Formula; Symmetry; Case; measured; Method; Curie temperature by the fit to orders [K]
1T-MnO2; P-3m1; transition: Curie; -; r2SCAN+U fit to orders, Monte Carlo; 71
CdNi4Mn7F24; P312; transition: Curie; -; r2SCAN+U fit to orders, Monte Carlo; 65
Cs3CrF5; P4/mbm; transition: Curie; -; r2SCAN+U fit to orders, Monte Carlo; 41
Cr1 F6 Ni1; R-3; -; -; r2SCAN+U+rVV10 fit to orders, Monte Carlo; 54
ilmenite CoMnO3; -; transition: Curie; Curie temperature = 391 K; r2SCAN+U fit to orders, Monte Carlo; 214
O2 V1; Pca21; transition: Curie; -; r2SCAN+U fit to orders, Monte Carlo; 246
Ac2NiMnO6; R-3; -; -; r2SCAN+U fit to orders, Monte Carlo; 332
Cr7 Fe2 In2 S16; R3m; transition: Curie; -; r2SCAN fit to orders, Monte Carlo; 257
Ba3 Fe2 Mn1 O9; P63mc; transition: Curie; -; r2SCAN fit to orders, Monte Carlo; 132
Cr1 Li1 Te3 V1; R-3; transition: Curie; -; r2SCAN+rVV10 fit to orders, Monte Carlo; 341
FeNbF6; P-1; -; -; r2SCAN+U fit to orders, Monte Carlo; 52